At the r2SCAN + Boltzmann transport with a constant mean free path level, Chevrel-phase TlMo$_6$Se$_8$ (structure optimized with r2SCAN) (remark: this method missed its lab check) shows an apparent charge-carrier density from the modulus of the mean Hall constant at 295 K of 1.14 ×10²² cm⁻³ and a Hall mobility per nm of mean free path at 295 K of 1.13 cm²/(V s).
At the r2SCAN+rVV10 level, the etch step (*Ge)(*GeH)2GeH + H2O(g) → (*Ge)(*GeH)2Ge(OH) + H2(g) (H2O replacing H) on Ge(110), with one H on each top Ge atom (1.36 nm² cell) (remark: this method missed its lab check on barriers) shows a barrier height ΔE‡ above the adsorbed pre-reaction complex of 1.75 eV, a transition state energy E$_{TS}$ referenced to the free reactants of 1.61 eV, an E(TS) − E(adsorbed products) of 1.71 eV and an effective barrier (largest energy rise from an earlier to a later state along the pathway, including desorption) of 1.75 eV.
At the rev-vdW-DF2//r2SCAN+rVV10 level, the reaction Ga* + 3 F* + Al(CH3)3(g) → Ga vacancy + GaF2(CH3)(g) + AlF(CH3)2(g) at a top Ga atom (originally bonded to 3 F and 2 O) on fluorinated β-Ga$_2$O$_3$(010) with 11.6 F/nm² (A = 1.37 nm² per surface cell) (remark: r2SCAN+rVV10 missed its lab check on which materials etch; the surface is metastable, as it has a lower form) shows an overall energy of reaction per atom etched of 2.35 eV.
According to r2SCAN+rVV10//rev-vdW-DF2, breakdown of SiH$_2$CH$_3$ already adsorbed on Co/Si-terminated CoSi$_2$(110) into CH$_3$* and SiH$_2$* (remark: not checked against measurements) has a reaction energy with each species adsorbed separately of 0.25 eV.
According to HSE06, O-deficient site (V_O) with added H close to the a-Al$_2$O$_3$/a-InGaZn$_4$O$_7$ interface (in the amorphous InGaZn$_4$O$_7$, 2.2 Å away from interface 1) (remark: one site in one model; the passivant doesn't stay bonded at the defect; not checked against measurements) has a binding energy of H relative to a free H atom (positive if bound), charge state +1 before and after binding of 3.35 eV and a binding energy with respect to atomic H (positive = exothermic binding) at E$_F$ = E$_C$ of amorphous InGaZn$_4$O$_7$ of 2.51 eV.
At the DD-r2SCAN level, C$_{\mathrm{La}}$ in hexagonal La$_2$O$_3$ (lowest formation energy configuration for each q) (remark: the same atoms are lower as another defect; the supercell may bias an open shell's anisotropy; not checked against measurements) shows a lowest principal elastic dipole moment at charge -3 and E$_F$ = E$_v$ (positive sign: defect expands the lattice) of 14.0 eV, a middle principal elastic dipole moment at charge -3, Fermi level at VBM (sign convention: positive expands the crystal) of 18.8 eV and a largest principal elastic dipole component, q = -3, Fermi level referenced to and set at the VBM (positive sign for lattice dilation) of 23.4 eV.
According to transition-state theory on r2SCAN+rVV10 (no better than guessing on published processes), the initial uptake of MoO2Cl2 after the inhibitor 3-hexyne (100 Pa; a full layer wherever it stays) on MoO$_3$ (amorphous, OH: 4.1 nm⁻², Mo native oxide model) vs HfO$_2$ (amorphous, OH: 6.7 nm⁻²) (under 10 Pa of precursor) (remark: this method missed its lab check on sticking probabilities; first steps on ideal surfaces, not a film's selectivity; one patch of a glass that a learned potential made; this approach missed its lab check on selectivity; uptake on oxidised Mo is rough) has a base-10 logarithm of the oxidized-Mo-to-HfO$_2$ uptake rate ratio at 250 °C of -6.8 and a base-10 logarithm of the oxidized-Mo-to-HfO$_2$ uptake rate ratio at 400 °C of -6.3.
At the HSE06 on r2SCAN+rVV10 geometries level, a perovskite-type SrTiO$_3$/LaAlO$_3$ superlattice with (001) interfaces (repeating sequence of 3 then 1 cation planes, unstressed cell) (remark: not checked against measurements) shows a relative energy ΔE referenced to 0.75 perovskite SrTiO$_3$ and 0.25 perovskite LaAlO$_3$ of 30.0 meV per formula unit.